Calculated properties

ωB97M-V/SMD//B3LYP-D4 with 12 explicit outer waters and a learned potential's vibrations gives the aqueous conversion of [CeF3(OH)(H2O)3]⁻ (capped octahedral, doublet) to [CeF3(OH)(H2O)2]⁻ (octahedral, doublet) (balanced with H2O(l)) (remark: not checked against measurements; unsure by about 10 kJ/mol) a standard Gibbs energy change at 25 °C of 5.0 kJ/mol. DFT-HSE06 predicts that Mg on Al's site next to Si on Al's site in alpha-Al2O3 (R-3c) (charge +1, spin 1/2, about C1 symmetry, nucleus: O with 3 Al at 1.87 to 2.05 Å and 1 Mg at 2.33 Å, with the most spin) has a net p spin on the atom (in its PAW sphere) of 0.582 electrons. TASK predicts that oxygen vacancy near the Al₂SiO₅/GaN(0001) interface (depth 4.8 Å in a-Al₂SiO₅ from interface 2 with the N face (000-1) of GaN, site with 3 Al neighbours) (remark: one site in one model; includes a wider rearrangement of the stack; not converged with the cell's size; a lower structure may be missing; the same calculation in HSE06 missed its lab check) has an effective correlation energy U (charge +1) of -2.41 eV. r2SCAN ΔSCF on r2SCAN+rVV10 geometries predicts that an Al atom (in C2H6Al; bonded to 2 C, and to Ge of the surface) of the adsorbed product of the step Ge-H* + AlMe3 → Ge-AlMe2* + CH4 on H-covered Ge(100)-p(2×1) with all dimers doubly occupied (one H per dimer Ge) (adsorbed at a surface density of 0.78 × 10¹⁴ per cm²) (remark: not checked against measurements; the product may have lower forms) has a core-level Al 2p3/2 binding-energy shift (relative to Al bonded to 3 C in gaseous AlMe3) of -1.32 eV, an initial-state part of the Al 2p3/2 shift (relative to Al bonded to 3 C in gaseous AlMe3) of 1.09 eV and a final-state (screening) part of the Al 2p3/2 shift (relative to Al bonded to 3 C in gaseous AlMe3) of -2.41 eV. PBEsol ΔSCF on r2SCAN geometries gives the Ti-Cl pair (Ti_Si–Cl_C) in 4H-silicon carbide (4H polytype, charge +3, on the C site with 4 Si at 1.89 Å and the Si site with 4 C at 1.88 to 1.89 Å, atom: Cl with 3 Si at 2.29 to 2.30 Å and 1 Ti at 2.53 Å, part of the defect) (remark: such values missed their lab check, which had only other elements) a core-level Cl 2p binding-energy shift (relative to Cl on C's site at charge +3) of -0.19 eV. DFT-HSE06 predicts that C substituting for O, with H added, near the a-Al₂O₃/a-InGaZnO₄ interface (d_int = 1.2 Å (in a-InGaZnO₄, from interface #1)) (remark: one site in one model; the passivant doesn't stay bonded at the defect; its depth differs with its charge) has a net spin moment (charge state +6) of 1 μB and a largest Hirshfeld spin of one atom, on C (charge state +6) of 0.55 μB. rev-vdW-DF2//r2SCAN+rVV10 gives the reaction GaCH3(g) → GaCH3* (adsorption of a growth species) on bare InN(000-1)-2×2 surface with In adatoms (1.30 nm² supercell) (remark: not checked against measurements; a bond of the slab itself opens) an adsorption energy (negative if bound) of -3.67 eV. r2SCAN+rVV10 predicts that the band of the Si-O stretch of OH bonded to Si (mixed with the motion of the slab's own bonds; bend of OH bonded to Si; one mode per cell) at the reacting site before the step O-Hf(C5H5)(NMe2)(OH)* + H2O → O-Hf(C5H5)(OH)2* + HNMe2 (earlier: HfCp(NMe2)3 binds at O-H and loses NMe2 as HNMe2, then H2O replaces the grafted group's NMe2 with OH, releasing HNMe2) on low-cristobalite SiO₂(101) (single-silanol coverage: 4.9 nm⁻²) (1.6 nm² surface cell) (remark: not checked against measurements) has an infrared intensity (per cell, field normal to the surface) of 1.3 km/mol. RPBE//rev-vdW-DF2 gives Al(C2H5)3 adsorbed on Al-terminated RuAl(100) precovered with 1.9 dmbd per nm² (1.61 nm² cell, dmbd: 2,3-dimethylbutadiene) (remark: the same calculation in rev-vdW-DF2 missed its lab check on clean surfaces; the clean surface's cell may differ in width) a change in adsorption energy from the clean surface (positive if weaker) of 1.58 eV. r2SCAN on HSE06 geometries gives the La-Cl pair (La_Zr–Cl_O) in monoclinic zirconia (P2₁/c) (charge -1, spin 1/2, on the O site with 3 Zr at a mean 2.09 Å, about C1 symmetry, nucleus: Zr with 7 O at 2.06 to 2.30 Å, 3.09 Å from the atom with the most spin) (remark: hardly checked against measurements for such a metal; the orbital term is left out, and may be large; the isotropic part lacks core polarization; in a test radical the isotropic part was over 25% off the all-electron value) an axial ⁹¹Zr hyperfine coupling b (A∥ = a + 2b) of -6.73 MHz. HSE06-D3(BJ)//r2SCAN+rVV10 predicts that the reaction GaCl2* → GaCl* + Cl* (decomposition of an adsorbed fragment; the group's Cl moves to a surface N atom that is two bonds from its site, and its Ga atom bonds to a surface Ga atom that is three or more bonds from its site) at two bonded surface atoms (Ga-H and N-GaCl2) on otherwise clean (10-10)-oriented GaN surface (1.32 nm² supercell) (remark: not checked against measurements; the surface rearranged as it relaxed) has a reaction energy of 2.41 eV and a reaction energy (to the product, at the best site found) of -0.28 eV. rev-vdW-DF2 predicts that the reaction SiH4* → SiH3* + H* on Si-terminated tetragonal WSi2(112) precovered with 6.4 Br per nm² (1.24 nm² cell) (remark: this method missed its lab check on clean surfaces' barriers; the layer has a lower arrangement that the search missed; the surface itself rearranges; it binds differently on the clean surface) has an energy of the transition state less that on the clean surface, both relative to the gas of 0.37 eV. RPBE gives ceria (Fm-3m) (CaF2 prototype, tensile axis ∥ [100], all other σ_ij = 0) (remark: past the first instability in r2SCAN) a true tensile stress (at 52.5% tensile strain) of 63.0 GPa and a true tensile stress (at 55% tensile strain) of 62.3 GPa. r2SCAN+rVV10 predicts that a ferroelectric o-phase (Pca21) Hf₀.₅Zr₀.₅O₂ (111) layer between two grounded Ru (0001) contacts (6 cation planes thick, ordered alloy, hcp Ru strained to fit the film, abrupt single-domain model, polarization counted from cubic fluorite, with Mo in place of all the outermost cations and 1 O added for each outermost cation at its top interface, polarized toward the top interface, at the interface that the polarization points away from) (remark: not checked against measurements; the film became distorted at an interface) has a distance from the film's outermost cations to the electrode's first plane of 2.90 Å, a buckling of the electrode's first plane of 0.16 Å, a Bader charge of the nearer half of the electrode of 1.51 e/nm², a mean Bader charge of the film's outermost O of -1.24 e and a greatest height of the film's O beyond its outermost cations of 1.00 Å. LAK on r2SCAN geometries predicts that an O atom (bonded to 3 Ga; 3.75 Å from the defect) at interstitial H (charge +1; as a hydroxyl; nearest metals Ga at 2.4 Å, Ga at 2.4 Å, Ga at 2.6 Å, Zn at 2.7 Å and Zn at 3.1 Å) in a-GaZnO (Ga:Zn = 5:1) (remark: such values missed their lab check; a learned potential made the glass) has a quadrupole coupling C_Q of ¹⁷O of 5.42 MHz. DFT-PBEsol predicts that antipolar orthorhombic (Pbca) ZrO₂ co-doped with 6.25 cat.% Ga and 6.25 cat.% V (zero pressure, one Zr₂₈Ga₂V₂O₆₄ SQS) (remark: not checked against measurements) has a shortest edge of the pseudocubic cell of 4.981 Å, a middle edge of the pseudocubic cell of 5.047 Å and a longest edge of the pseudocubic cell of 5.207 Å.